DD-r2SCAN run on beta-Si3N4 in P63/m, Si on N's site next to a vacancy of N, on the N site with 3 Si neighbours at a mean 1.73 Å and the N site with 3 Si neighbours at a mean 1.74 Å, net spin 1 μB at charge +1 and 0 μB at charge 0, in a metastable form at charge +1 (remark: such values missed their lab check) finished: relaxation energy (charge +1, from the geometry of charge 0) = 0.92 eV, Huang Rhys factor (charge +1, from the geometry of charge 0) = 18, effective phonon energy (charge +1, along the +1/0 configuration coordinate) = 43 meV, relaxation energy (charge 0, from the geometry of charge +1) = 1.09 eV, Huang Rhys factor (charge 0, from the geometry of charge +1) = 19, effective phonon energy (charge 0, along the +1/0 configuration coordinate) = 52 meV